With DFT (LDA), we obtain for CoPt3Si4 in Pm (shear strain of +3% between the [010] and [001] directions) a density of states within about 0.2 eV of the Fermi level of 0.268 states/eV per atom.

With DFT-PBE, we obtain for CrB-type calcium monosilicide (remark: doubtful) a mean Fermi velocity of 3.435 10⁵ m/s.

With PBE+D3(BJ), we obtain for WSSe in P-6m2 (+2% (0001) biaxial strain, out-of-plane dimension fixed) a hole mass (harmonic mean over directions) of 0.654 m_e, an energy relative to the unstrained cell of 11.64 meV/atom and a mean in-plane stress, positive in tension of 5.031 GPa.

With DFT-PBEsol, we obtain for RuCo2Si6 in P-3m1 a formation energy of -0.5 eV/atom.